Formula & Space group & System & Theory & Remark & Result \\
\hline
anatase-type TiO$_{2}$ with a clean exposed (101) plane & - & ordered monolayer of the thiol C2H6S (R-SH → RS* + H*, R = ethyl, H* on a surface anion) & r²SCAN+rVV10 on rev-vdW-DF2 geometries & this kind of calculation missed its lab check; at one density or more, protons moved, so the layer isn't quite the equation's product & packing density with the lowest energy per molecule among 2.58, 3.45 and 5.17 2.58 molecules/nm² \\
Co(tmeda)Cl2* + AlCl2* → Co(tmeda)Cl* + AlCl3* on the Al/Co-terminated CoAl(110) surface & - & tmeda: tetramethylethylenediamine & harmonic transition-state theory on optB88-vdW//rev-vdW-DF2 & the same calculation in rev-vdW-DF2 missed its lab check on barriers; a lower minimum than the products' lies just after the saddle; only an estimate, as no saddle converged & log10 of the backward rate constant in site⁻¹ s⁻¹ at 300 °C and unit coverages 7.9 \\
gas-phase dissociative ionization e⁻ + GaMe2(GeH3) → GaMe2⁺ + GeH3 + 2 e⁻ & - & - & PBE0-D3(BJ)//ωB97X-D3(BJ) & not checked against measurements & thermodynamic threshold energy at 0 K 8.76 eV \\
α-molybdenum disilicide & - & Nb$_{Mo}$ defect & PBEsol & not checked against measurements & lowest principal elastic dipole moment (positive sign: defect expands the lattice) 2.8 eV; intermediate eigenvalue of the elastic dipole tensor (positive for lattice expansion) 2.8 eV; P$_{1}$ (elastic dipole principal values ordered P$_{1}$ ≥ P$_{2}$ ≥ P$_{3}$, positive for dilatation of the crystal) 7.5 eV \\
a-HfO$_{2}$ slab with 6.7 surface OH per nm² & - & (2,4-dimethylpentadienyl)(ethylcyclopentadienyl)ruthenium adsorbed, A = 1.19 nm² per cell & rev-vdW-DF2//r²SCAN+rVV10 & not checked against measurements; one patch of a glass that a learned potential made & adsorption energy of the intact molecule, negative when bound -1.15 eV \\
reduced-density amorphous InGaZnO$_{4}$ (ρ = 5.24 g cm⁻³) & - & Ga atom (bonded to 4 O; 2.76 Å from the defect) at an O vacancy (charge +2; the missing O was bonded to 1 In, 1 Ga and 2 Zn; nearest metals In at 2.3 Å, Zn at 2.4 Å, Zn at 2.5 Å, Ga at 2.8 Å and Zn at 3.4 Å) & r2SCAN & such values missed their lab check; a learned potential made the glass & ⁷¹Ga quadrupole coupling constant (C_Q) -26.8 MHz; asymmetry parameter η of the electric field gradient tensor 0.35 \\
cubic yttrium oxide & Ia$\bar{3}$ & O$_{i}$ defect, charge 0, atom: Y with 7 O at 2.21 to 2.36 Å, 2.2 Å from the defect & r²SCAN ΔSCF & such values missed their lab check, which had only other elements & Y 3d core-level shift relative to the same site in the perfect crystal -0.20 eV; Y 3d core-level shift with respect to the site-averaged pristine bulk value -0.22 eV; initial-state contribution to the Y 3d core-level shift relative to the same site in the perfect crystal -0.20 eV; final-state relaxation contribution to the Y 3d BE shift from the perfect-lattice value at the same site 0.00 eV \\
gaseous FeI2(CO) & - & name: carbonyldiiodoiron & ωB97M-V//ωB97X-D3(BJ) & not checked against measurements; unsure, as CCSD(T) disagrees & vertical ionization energy 9.22 eV \\
Sc in place of Hf at the 180° domain wall on (100) in polar orthorhombic (Pca21) Hf0.5Zr0.5O2 & - & with the tetragonal pattern reversed and the polar layers in register, cations ordered in planes that alternate along c, charge -1, defect at (0, 0, 0) of the non-polar parent's cell, one defect per 51 Å² of wall, wall moving with oxygen crossing the cation plane & LDA on r²SCAN+rVV10 geometries & not checked against measurements & total barrier to moving the same area of domain wall with no defect present 0.138 eV \\
beta-silicon nitride & - & H$_{i}$-P$_{Si}$ associate, +1 charge state, S = 1/2, symmetry close to C1 & HSE06 & this charge is never the stable one & integrated spin density summed over all H sites 0.82 electrons; integrated spin density summed over all N sites 0.18 electrons; integrated spin density summed over all P sites 0.00 electrons; integrated spin density summed over all Si sites 0.00 electrons \\
anatase TiO2 with 2 Al for Ti and 2 Ta for Ti in 8 formula units & - & lowest arrangement found, stress-free, space group C222, the ideal anatase cell's axes a ≤ b & PBEsol on r²SCAN+rVV10 geometries & this method missed its lab check & ε$_{∞}$,aa 5.48; b-axis optical permittivity 5.48; high-frequency dielectric constant along c 5.20 \\
rock salt ZnO with Cd on 41.7% of the cation sites & - & stress-free, one quasi-random Zn28Cd20O48 cell & r²SCAN+rVV10 & - & average AIM (Bader) charge of Zn 1.31 e; average AIM (Bader) charge of Cd 1.26 e; average AIM (Bader) charge of O -1.29 e \\
a-Ga-Zn-O (cation ratio Ga:Zn = 1:2) & - & O atom (bonded to 1 Ga and 2 Zn at 1.80 to 1.93 Å), quenched sample no. 2, free of defects & r2SCAN & such values missed their lab check; a learned potential made the glass & ¹⁷O C_Q 4.10 MHz; asymmetry parameter η of the electric field gradient tensor 0.56 \\
(Er, F) co-doped anatase TiO$_{2}$ (1 Er_Ti + 1 F_O in 8 f.u.) & - & lowest arrangement found, stress-free, space group Cmm2, the ideal anatase cell's axes a ≤ b & PBEsol on r²SCAN+rVV10 geometries & not checked against measurements & ⟨Z*$_{aa}$⟩ of Ti 6.10 e; average Born effective charge of Ti along the b axis 6.47 e; avg. Ti Born effective charge (BEC, cc component) 5.54 e; ⟨Z*$_{aa}$⟩ of Er 3.55 e; average Born effective charge of Er along the b axis 4.27 e; avg. Er Born effective charge (BEC, cc component) 4.27 e \\
Al2 Sn2 Sr3 & Immm & r2SCAN-relaxed structure, a < b < c & r2SCAN & - & resistivity–mean free path product for transport along a, constant-λ approximation 28.8 ×10⁻¹⁶ Ω m²; ρ₀λ product along b (constant mean free path approximation) 37.8 ×10⁻¹⁶ Ω m²; resistivity–mean free path product for transport along c, constant-λ approximation 302 ×10⁻¹⁶ Ω m²; resistivity scaling figure of merit ρλ (constant-λ approximation, from orientation-averaged σ) 46.5 ×10⁻¹⁶ Ω m² \\
CH$_{3}$CNHCH$_{2}$/Ir(111) adsorption system & - & - & optB88-vdW//rev-vdW-DF2 & the same calculation in rev-vdW-DF2 missed its lab check & formation energy relative to CH$_{4}$(g), NH$_{3}$(g) and H$_{2}$(g) 1.67 eV \\
[SiCl$_{3}$(CH$_{2}$CH$_{2}$CH$_{3}$)···Si(O)(OSiH$_{3}$)$_{3}$]‡ transition state on the gas-phase pathway to SiCl$_{3}$(CH$_{2}$CHCH$_{3}$) + Si(OH)(OSiH$_{3}$)$_{3}$ & - & doublet path; second reactant: a molecular model of a non-bridging oxygen, which is an Si-O radical; surface modeled: silica & ωB97X-D3(BJ) & - & C-H distance (breaking bond) 1.15 Å; MBO(C–H) for the breaking bond 0.77; bond-forming O···H distance 1.55 Å; Mayer bond order between the bond-forming O and H atoms 0.17 \\
gas-phase protolysis MoH2Cp2 + CH3OH → MoH2(CH3O)Cp + CpH & - & - & transition-state theory with Eckart tunneling on ωB97M-V//ωB97X-D3(BJ) & this method missed its lab check on rates & log10 of the per-collision reaction probability at 100 °C in the high-pressure limit -29.3; log10 of the per-collision reaction probability at 200 °C in the high-pressure limit -24.3; log10 of the per-collision reaction probability at 300 °C in the high-pressure limit -21.0; log10 of the per-collision reaction probability at 400 °C in the high-pressure limit -18.6 \\
gas-phase dissociation BMe(NH3)⁺ → BMe⁺ + NH3 & - & - & ωB97M-V//ωB97X-D3(BJ) & not checked against measurements & ΔE of dissociation at 0 K 3.21 eV \\
bare (110) face of RuAl & - & surface Ru atom (bonded to 6 Al and 4 Ru, and to O and Si of the adsorbate; 0.2 Å above the adsorbate-free surface's top heavy atom) beside reacted Si(OEt)4 (split into C6H15O3Si (on Al and Ru) and C2H5O (on Al and Ru)), θ = 1.00 nm⁻² & RPBE ΔSCF on r²SCAN+rVV10 geometries & its lab check passed, but had no case like this; its calibration, in a metal, may not carry over; other products may be lower & Fermi-referenced Ru 3d5/2 XPS binding energy calibrated to a single measured peak 279.02 eV \\
glassy SiO$_{2}$ & - & one HF molecule & PBE0-D3(BJ) on r²SCAN+rVV10 geometries & not checked against measurements; a learned potential made the glass & E$_{sol}$ (most stable site, vs. free gas, < 0 if bound, median of 5 cells) -0.40 eV \\
initially bare wurtzite ZnO(10$\bar{1}$0) with 3.0 O/nm² each replaced by 2 Cl & - & removal of one surface atom as ZnCl2(g), surface area of 1.34 nm² per cell & RPBE//r²SCAN+rVV10 & not checked against measurements; a rebuilt layer, which a real surface needn't reach; an upper bound & E$_{removal}$ (easiest site found, any ligands from the surface) 1.22 eV \\
Au1 Ca3 & Pnma & crystal structure from r2SCAN, cell edges c, a, b in order of increasing length & r2SCAN & - & average carrier speed at the Fermi level 3.76 ×10⁵ m/s \\
Si(100)-(2×1):Cl with one Cl per dimer atom & - & reaction Cl* + aniline → NHPh* + HCl, A = 1.18 nm² per cell & rev-vdW-DF2//r²SCAN+rVV10 & r2SCAN+rVV10 missed its lab check on barriers; the saddle may be that of another motion & surface reaction barrier starting from the adsorbed state 0.84 eV; TS energy relative to separated reactants 0.49 eV \\
free pair of neutral argon and iron atoms & - & lowest state identified, atoms colliding head-on, vs. initial relative kinetic energy & scalar-relativistic PBE0 & not checked against measurements & distance of closest approach at 1 eV 2.145 Å; distance of closest approach at 3 eV 1.802 Å; distance of closest approach at 10 eV 1.485 Å; distance of closest approach at 30 eV 1.205 Å; distance of closest approach at 100 eV 0.908 Å; distance of closest approach at 300 eV 0.693 Å \\
NH* dissociation to H* and N* on the Mo(321) surface & - & - & RPBE//rev-vdW-DF2 & - & forward activation barrier from the adsorbed reactant 1.04 eV \\
substitutional Ti atom in the top layer of Nb(110) & - & - & BEEF-vdW on rescaled rev-vdW-DF2 geometries & the same calculation in rev-vdW-DF2 missed its lab check on pure metals & substitution energy of Ti for Nb relative to bulk Ti and bulk Nb -0.09 eV; seg. energy (ref. like site at depth 4.6 Å, negative favors this site) -0.17 eV \\
second intermediate in the aqueous cleavage of the Si-O bond of SiH3-OSiH3 (a cluster model of hydrogen silsesquioxane) by HF & - & 3 further explicit waters, etchant at 1 mol/L, associative path; at this point: adduct & ωB97M-V/SMD//B3LYP-D4 & - & Wiberg bond order between the central Si and the leaving O 0.23; intrinsic atomic orbital (IAO) charge on the Si center 1.04 e; intrinsic atomic orbital (IAO) charge of the departing oxygen -0.88 e; Wiberg bond order (WBO) of the new silicon–fluorine bond 0.50 \\
amorphous mixed oxide of indium, gallium and zinc in the atomic proportions 3:1:2 & - & In atom (bonded to 6 O; 3.74 Å from the defect) at an O vacancy holding two H (charge +2; as one H on metal and a hydroxyl; the missing O was bonded to 2 In, 1 Ga and 1 Zn; nearest metals In at 2.0 Å, In at 2.2 Å, Ga at 2.2 Å, Zn at 2.9 Å and Ga at 3.4 Å) & r2SCAN & such values missed their lab check, which had only other elements; a learned potential made the glass & ¹¹⁵In NMR quadrupolar coupling parameter C_Q 251 MHz; asymmetry parameter η of the electric field gradient tensor 0.35 \\
Si-O cleavage by aqueous HF/CH3COOH in a Si(OH)$_{3}$-OSiH$_{3}$ cluster representing SiO$_{2}$ & - & explicit solvation by 3 extra waters, 1 molar etchant in preassociated form, associative channel & PBE0-D3(BJ)/SMD//B3LYP-D4 & this method missed its lab check & Gibbs free energy barrier at 25 °C (largest rise from the reactants or any preceding minimum) 47.1 kJ/mol; decadic logarithm of the Eyring–Polanyi rate per bond in s⁻¹ at 25 °C with the pre-formed etchant complex at 1 mol dm⁻³ 4.5 \\
HNMe2 adsorbed on bare cubic TaN(100), distorted & - & associative (non-dissociative) adsorption at 0.65 nm⁻² & RPA@PBEsol//r²SCAN+rVV10 & not checked against measurements; the thin slab distorts; the surface is metastable, as it has a lower form & binding energy to the surface (negative if bound) -1.42 eV \\
gas-phase reaction [WH5]2 → 2 WH5 & - & - & ωB97M-V//PBE0-D3(BJ) & not checked against measurements; unsure, as CCSD(T) disagrees & 298 K dissociation enthalpy 349.0 kJ/mol; ΔG (298 K, 1 bar) 290 kJ/mol; ΔG (500 K, 1 bar) 250 kJ/mol; ΔG (700 K, 1 bar) 211 kJ/mol \\